When monoclinic Sr4CeHfO8 (P2/m, no. 10) is calculated with r2SCAN, the mean electron mass is 25.00 electron masses. We ran r2SCAN on double perovskite Sr2GdRuO6 and found that its mean electron mass is 0.87 electron masses.